First-principles data

Compound & Symmetry & System & Method & Remark & Result \\
\hline
ordered Mg$_{0.25}$Cd$_{0.75}$Te & P$\bar{4}$3m, No. 215 & Cu$_{Cd}$ center & the study of a defect (r2SCAN+rVV10, along one configuration coordinate) & - & width of the defect's emission band at half its height, at 300 K 0.24 eV; defect's Huang-Rhys factor 11.2 \\
magnesium metasilicate ilmenite & - & H$_{i}$ center & r²SCAN & - & binding energy of one added H atom -3.50 eV; volume that one added H atom takes up 2.6 Å³; change of the cell's net moment with one H atom added 1 μB \\
Ta$_{5}$Ge$_{3}$ & P6$_{3}$/mcm, No. 193 & - & r²SCAN & - & elongation of the equilibrium shape 1; flatness of the equilibrium shape 1.26; share of the equilibrium shape on its main form of face 34 %; mean surface energy of the equilibrium shape 1.885 J/m²; formation energy of a 5 nm particle -0.074 eV per atom; sphericity of the equilibrium shape 0.96 \\
ZrNb2C3 & Immm & (010) surface & r²SCAN & on (010), next to C and Zr & barrier to splitting adsorbed H2 in r2SCAN 0.71 eV; barrier to splitting gaseous H2 in r2SCAN 0.55 eV; energy of H2's fragments side by side in r2SCAN 0.43 eV; transition-state energy for splitting H2 in r2SCAN 0.55 eV \\
Zn$_{3}$BeS$_{4}$ & R3m, No. 160 & - & r²SCAN & - & shear modulus 40 GPa; Young's modulus 102 GPa \\
Mn$_{5}$Fe & P$\bar{3}$m1, No. 164 & (01$\bar{1}$2) surface & r²SCAN & - & work function 4.28 eV \\
ordered AgIn$_{0.5}$Ga$_{0.5}$Te$_{2}$ & I$\bar{4}$, No. 82 & (110) surface & the study of adsorption in HSE06 (starting from r2SCAN's structures) & - & adsorption energy of H by HSE06 0.08 eV \\
Cu2SnSeS2 & Cc & - & r²SCAN & - & energy of formation -0.40 eV/atom \\
monoclinic WCdSr2O6 & - & - & r2SCAN+rVV10 & - & energy of formation -2.69 eV/atom \\
Hf3S2 & I4/mmm & - & r2SCAN+D4 & - & energy of formation -1.29 eV/atom \\
gamma-Li$_{8}$Ag$_{5}$ & - & - & r²SCAN & - & shear modulus 17 GPa; Young's modulus 45 GPa \\
Cu$_{2}$MgSiSe$_{3}$S & Pmn2$_{1}$, No. 31 & - & r2SCAN+rVV10 & - & density 4.47 g/cm³; energy above competing phases 24 meV/atom; cohesive energy 3.94 eV/atom \\